Computed values

According to r2SCAN on r2SCAN+rVV10 geometries, a surface Ti atom (bonded to 5 O, and to S of the adsorbate; 0.8 Å below the adsorbate-free surface's top heavy atom) beside intact adsorbed BuSH on bare anatase-phase TiO₂ (101) substrate (θ = 0.86 nm⁻²) has a ground-state Bader charge of Ti of 2.26 e and a Bader atomic charge q(Ti) in the core-hole final state, hole charge counted of 2.04 e.